When gaseous TaF3Cl2 (name: dichlorotrifluorotantalum) is calculated with binary-encounter-Bethe (BEB) theory on G0W0 levels//ωB97X-D3(BJ) (remark: not checked against measurements), the total electron impact ionisation cross-section at 200 eV is 11.3 Å², the total electron impact ionisation cross-section at 500 eV is 7.02 Å² and the total electron impact ionisation cross-section at 1000 eV is 4.36 Å².

We ran HSE06+D3(BJ)//r2SCAN+rVV10 on a 6-atom Co cluster on bare AlN(10-10) (lowest form found, unreacted with the surface) (remark: the same calculation in r2SCAN+rVV10 missed its lab check; a larger cell may hold a lower, longer shape) and found that its per-atom dissociation energy of the supported cluster into isolated adatoms is 0.47 eV, its average binding energy per atom of the supported cluster, free-atom reference (positive = bound) is 2.82 eV and its E_frag (4 + 2 atoms, fragments adsorbed) is 0.69 eV.

We ran transition-state theory on rev-vdW-DF2//r2SCAN+rVV10 on the reaction H2 → H* + H* (dissociative adsorption) on bare GaN film surface, (101̄0) orientation (lateral cell area of 0.99 nm²) (remark: r2SCAN+rVV10 missed its lab check on barriers) and found that its lg(r/s⁻¹) per free surface site, gas → TS, 1 Torr, 100 °C is 3.2, its lg(r/s⁻¹) per free surface site, gas → TS, 1 Torr, 200 °C is 3.2, its lg(r/s⁻¹) per free surface site, gas → TS, 1 Torr, 300 °C is 3.2 and its lg(r/s⁻¹) per free surface site, gas → TS, 1 Torr, 400 °C is 3.3.

When Sc replacing Cd (Sc_Cd) in cubic Mg₃CdTe₄ (P4̄3m) (ordered alloy) is calculated with r2SCAN+rVV10 with HSE06 band edges + a polaron self-interaction correction (remark: such peaks were too low in GaN; this method missed its lab check on levels), the luminescence peak if a centre of charge 0 captures a hole radiatively is 1.68 eV.

When the acid dissociation [Ti(C₆H₄O₂)₂(H₂O)₂] ⇌ [Ti(C₆H₄O₂)₂(OH)(H₂O)]⁻ + H⁺ in water (ligand, in any protonation state: catecholate) is calculated with r2SCAN-D4/SMD//B3LYP-D4 with 12 explicit outer waters (remark: the same calculation in ωB97M-V/SMD missed its lab check; the method's mean absolute error on like measurements is 2.6 log units), the pK_a at 25 °C is 1.0.

We ran LAK on r2SCAN geometries on an H atom (neighbours In at 1.72 Å (which has 4 O), In at 2.18 Å (4 O); nearest O at 2.11 and 2.61 Å) at an O vacancy with one H 2.4 Å away (charge 0; as H on metal; the missing O was bonded to 3 In and 1 Ga; the metals nearest to the vacant site are Ga at 1.6 Å, In at 2.3 Å, In at 2.5 Å, In at 3.6 Å and Ga at 3.8 Å) in amorphous In-Ga-Zn-O (In:Ga:Zn = 3:1:1) (remark: not checked against measurements; a learned potential made the glass; it may ionize in a larger cell; this form is never the stable one in HSE06) and found that its isotropic hyperfine constant A_iso of ¹H is 88.7 MHz, its ¹H HFCC (smallest-magnitude principal component) is 86.5 MHz, its second-strongest principal hyperfine coupling to the hydrogen-1 nucleus is 87.3 MHz and its principal value of A(¹H) with the largest magnitude is 92.3 MHz.

We ran HSE06 on r2SCAN geometries on an In atom (bonded to 6 O; 3.94 Å from the defect) at an O vacancy (charge 0; the missing O was bonded to 3 In; nearest metals In at 1.8 Å, In at 2.0 Å, In at 2.6 Å, In at 3.5 Å and In at 3.8 Å) in non-crystalline In₂O₃ (remark: such values missed their lab check, which had only other elements; a learned potential made the glass; the structure isn't a minimum in HSE06) and found that its ¹¹⁵In quadrupole coupling C_Q (eQV_zz/h) is 177 MHz.

We ran r2SCAN+rVV10 on the etch step (*CH2)(*O)2SiF + H(g) → (*CH2)(*O)SiHF + *O• (H• breaking the Si-O back bond, from the Si side; CH2 in place of one of the site's O neighbours) on α-cristobalite SiO2(101) with 4.9 single silanols per nm² (1.63 nm² cell) (remark: the saddle may be that of another motion) and found that its change in surface-normal dipole per cell at the TS vs. the pre-reaction surface (outward positive) is 0.07 e Å.

When Rh(CH2CHCHCH2)Cp adsorbed on Rh(211) precovered with 7.3 CO per nm² (lateral cell area: 1.78 nm²) is calculated with r2SCAN+rVV10//rev-vdW-DF2 (remark: the same calculation in rev-vdW-DF2 missed its lab check on clean surfaces; the slab's lower magnetic state isn't used), the formation energy (against Rh(CH2CHCHCH2)Cp(g)) is -3.62 eV.

When reacted GaEt3 (split into C2H5Ga (on N) and 2 × C2H5 (on Si)) on bare (0001) β-Si₃N₄ (adsorbate coverage of 0.67 per nm²) is calculated with r2SCAN on r2SCAN+rVV10 geometries (remark: the surface is metastable, as it has a lower form; other products may be lower), the change in the vacuum energy level from the adsorbate-free to the adsorbate-covered surface is -0.74 eV.

We ran HSE06 on r2SCAN geometries on an extra Co atom in amorphous ZrSiO4 (charge 0, mean over cells' lowest sites) (remark: not checked against measurements; a learned potential made the glass; charge or spin leaves the guest in some cells) and found that its solution energy relative to a free Co atom is -1.49 eV.

When an ordered monolayer of the carboxylic acid C11H5F17O2 (R-COOH → RCOO* + ½ H2, R = 1H,1H,2H,2H-perfluorodecyl) on pristine (110) face of NiAl (3.46 molecules per square nanometre, with 2 in the computational cell) is calculated with optB88-vdW on rev-vdW-DF2 geometries (remark: this kind of calculation missed its lab check; such changes were mostly too negative; noisy by about 0.05 eV), the Φ_coated − Φ_uncoated is 0.11 eV.

When one CO2 molecule in glassy GeS₂ (at the bottleneck of one simulation cell, centered 2.52 Å from the nearest atom of the unperturbed glass, shortest guest–host contact O···S 2.88 Å) is calculated with r2SCAN on r2SCAN+rVV10 geometries (remark: not checked against measurements; a learned potential made the glass; the barrier is only a lower bound for its path), the activation energy for permeation, from the gas phase to the top of the easiest path through the glass is 0.69 eV and the E_a for diffusion (highest transition state on the easiest route through the glass vs. the most stable site) is 0.81 eV.

We ran optB88-vdW on rev-vdW-DF2 geometries on an ordered monolayer of the alkyne C20H38 (R-C≡CH → RCC* + ½ H2, R = octadecyl) on bare Ag(111) substrate (3.97 molecules per square nanometre, with 2 in the computational cell) (remark: not checked against measurements) and found that its reaction energy per molecule relative to the uncoated surface and gas-phase molecules (negative = favorable) is -2.12 eV.

We ran r2SCAN-D4/SMD//B3LYP-D4 with no outer waters on the aqueous conversion of [Fe(NO3)(OH)(H2O)4] (octahedral, quintet, ligand bound by 1 O) to [Fe(NO3)(OH)(H2O)3] (octahedral, quintet, ligand bound by 2 O) (balanced by liquid water; ligand, in any protonation state: nitrate) (remark: not checked against measurements) and found that its standard ΔG at 25 °C is -10.0 kJ/mol.

We ran LAK on r2SCAN geometries on bulk GaSb (F-43m) in which 3.12% of the antimony sites are occupied by carbon (impurity density 5.5×10²⁰ cm⁻³) (periodic dopant array, charge state q = 0, cell fixed to the undoped r2SCAN+rVV10 lattice, no SOC) (remark: not checked against measurements) and found that its calculated bandgap of the undoped material is 0.762 eV.